yttrium aluminum germanide YAl2Ge2 (P-3m1), Si substituting for Ge (Si_Ge), on 1 of 12 sublattice sites by r2SCAN => a-axis length 4.220 angstrom, c 6.663 angstrom, mean distance between the dopant and its 4 nearest neighbours 2.496 angstrom, volume change per atom -0.213 %
H2MnO2 (C2/m) by rev-vdW-DF2 => a-axis length 5.723 angstrom, unit-cell edge length b 3.316 angstrom, c 4.625 angstrom
InAlPSb (R3m), S substituting for P (S_P), dopant: S, 14.3% by PBE => a-axis length 4.346 angstrom, c 20.94 angstrom, mean distance between the dopant and its 4 nearest neighbours 2.650 angstrom, volume change per atom 1.307 %
ordered Mg0.75Cd0.25O (P4/mmm), biaxially strained by -2% in the (001) plane by PBEsol => a-axis length 4.308 angstrom, c 4.470 angstrom
ZrPtSi2 (Pmn21) by PBE => a-axis length 4.097 angstrom, unit-cell edge length b 5.821 angstrom, c 5.347 angstrom, ρ_calc 8.919 g/cm^3, average nearest-neighbor distance 2.595 angstrom, average bond length from Si to its 10 closest atoms 2.687 angstrom
TiMoC (P3m1), N substituting for C, 1 in 9 by PBE => a-axis length 3.015 angstrom, c 4.808 angstrom, mean distance between the dopant and its 6 nearest neighbours 2.112 angstrom, volume change per atom -0.305 %
6H-zinc sulphide by PBE => a-axis length 3.849 angstrom, c 18.88 angstrom [expt.: a = 3.821, c = 18.73 Å (6H)]
BiSb3Te6 (Cm) by PBE+D3(BJ) => a-axis length 7.458 angstrom, unit-cell edge length b 4.305 angstrom, c 20.00 angstrom, ρ_calc 6.983 g/cm^3, average nearest-neighbor distance 3.045 angstrom, average bond length from Bi to its 6 closest atoms 3.144 angstrom